When N in an interstitial position complexed with substitutional S on the O site in monoclinic HfO₂ (space group #14) is calculated with PBE0 (remark: S_O–N_i(+8) may not be converged; S_O–N_i can rearrange into a lower defect; the host may rearrange around S_O(+6); S_O(+6) may not be converged; N_i can rearrange into a lower defect; a level of S_O–N_i may be missing), the binding energy for S_O (q = +6) + Nᵢ (q = +2) → (S_O–Nᵢ) (q = +8) (positive means attraction) is -1.82 eV.